First-principles data

| formula | space group | system | method | remark | result |
|---|---|---|---|---|---|
| tetragonal Ta2NbC3 | I4/mmm, No. 139 | - | GGA-PBE | - | density of states N(E) averaged over approximately E_F ± 0.2 eV 0.287 states/eV per atom; Voigt–Reuss–Hill shear modulus 205.7 GPa; E_VRH 507.1 GPa; single-crystal elastic constant C11 589.0 GPa; single-crystal elastic constant C12 253.1 GPa; single-crystal elastic constant C13 118.6 GPa |
| NbWTe4 | Cm | sheet, 2 layers | r²SCAN | - | density of states N(E) averaged over approximately E_F ± 0.2 eV 0.463 states/eV per atom |
| (100)-oriented orthorhombic NbMoAs2 surface | Imm2, No. 44 | 10.0 Å film | LDA | - | density of states N(E) averaged over approximately E_F ± 0.2 eV 0.801 states/eV per atom |
| (0001)-oriented hexagonal Cu3Sn surface | P63/mmc, No. 194 | 6.3 Å film | r²SCAN+SOC | doubtful: the k-mesh, or the interpolation on it, may be too coarse | density of states N(E) averaged over approximately E_F ± 0.2 eV 0.395 states/eV per atom |
| monoclinic HfVS4 | P2/m, No. 10 | two-dimensional structure, 1 layer | GGA-PBE | - | density of states N(E) averaged over approximately E_F ± 0.2 eV 0.466 states/eV per atom; spin polarization near the Fermi level 92.45 %; largest local magnetic moment (spin contribution) 1.152 μB |
| (100)-oriented orthorhombic Fe2SeTe surface | Pmmn, No. 59 | 7.8 Å film | GGA-PBE | - | density of states N(E) averaged over approximately E_F ± 0.2 eV 1.111 states/eV per atom; spin polarization near the Fermi level -30.57 %; largest local magnetic moment (spin contribution) 1.379 μB |
| orthorhombic RuNbO4 | Cmmm, No. 65 | - | GGA-PBEsol | - | density of states N(E) averaged over approximately E_F ± 0.2 eV 0.694 states/eV per atom |
| B2 NiAl | - | - | GGA-PBEsol | - | density of states N(E) averaged over approximately E_F ± 0.2 eV 0.410 states/eV per atom; average Fermi velocity 7.079 10⁵ m/s |
| (110)-oriented orthorhombic CoNiSi2 surface | Pmc21, No. 26 | 8.2 Å film | GGA-PBEsol | - | density of states N(E) averaged over approximately E_F ± 0.2 eV 0.417 states/eV per atom |
| SrSi | - | (100)-oriented film, about 9 Å thick | GGA-PBE | - | density of states N(E) averaged over approximately E_F ± 0.2 eV 0.668 states/eV per atom |
| (010)-oriented monoclinic HfCoNiSi2 surface | C2/m, No. 12 | 7.4 Å film | r²SCAN | - | density of states N(E) averaged over approximately E_F ± 0.2 eV 0.920 states/eV per atom |
| 1T-TiSe2 | P-3m1, No. 164 | - | SCAN | - | density of states N(E) averaged over approximately E_F ± 0.2 eV 0.239 states/eV per atom; average Fermi velocity 3.958 10⁵ m/s |
| hcp Pt | P63/mmc | (11-20) surface, 9.7 Å film | RPBE | doubtful | density of states N(E) averaged over approximately E_F ± 0.2 eV 1.670 states/eV per atom |
| (100)-oriented orthorhombic Ru3Pt surface | Imm2, No. 44 | 8.1 Å film | LDA | - | density of states N(E) averaged over approximately E_F ± 0.2 eV 1.463 states/eV per atom |
| monoclinic Pd2HgCoO4 | C2/m, No. 12 | - | LDA | - | density of states N(E) averaged over approximately E_F ± 0.2 eV 0.463 states/eV per atom |
| ZrTi2N3 | C2/m | (100) surface, 13.0 Å film | GGA-PBEsol | - | density of states N(E) averaged over approximately E_F ± 0.2 eV 0.377 states/eV per atom |
| ReRu | P-3m1 | (10-10) surface, 9.5 Å film | GGA-PBEsol | - | density of states N(E) averaged over approximately E_F ± 0.2 eV 0.902 states/eV per atom |
| MgSb2 | P21/m | - | optB88-vdW | - | density of states N(E) averaged over approximately E_F ± 0.2 eV 0.318 states/eV per atom |
| tetragonal FeSe | P4/nmm, No. 129 | two-dimensional structure, 1 layer | GGA-PBE | doubtful | density of states N(E) averaged over approximately E_F ± 0.2 eV 0.727 states/eV per atom |
| (100)-oriented orthorhombic Pt2GeSi surface | Pmn21, No. 31 | 7.3 Å film | GGA-PBEsol | - | density of states N(E) averaged over approximately E_F ± 0.2 eV 0.429 states/eV per atom |
| Zr2SiGe | Pmn21 | (100) surface, 3.8 Å film | GGA-PBEsol | - | density of states N(E) averaged over approximately E_F ± 0.2 eV 0.679 states/eV per atom |
| (110)-oriented orthorhombic ScVAl2 surface | Pmmm, No. 47 | 9.1 Å film | GGA-PBEsol | - | density of states N(E) averaged over approximately E_F ± 0.2 eV 1.220 states/eV per atom |
| (100)-oriented monoclinic PtNiAl2 surface | P21, No. 4 | 9.5 Å film | GGA-PBEsol | - | density of states N(E) averaged over approximately E_F ± 0.2 eV 0.384 states/eV per atom |
| (110)-oriented B2 NiMn surface | - | 6.1 Å film | revPBE | - | density of states N(E) averaged over approximately E_F ± 0.2 eV 0.734 states/eV per atom; spin polarization near the Fermi level -20.59 %; largest local magnetic moment (spin contribution) 3.782 μB |